## Ir1 La2 Sr1 [R-3m]
r2SCAN results
calculated band gap: 0.00 eV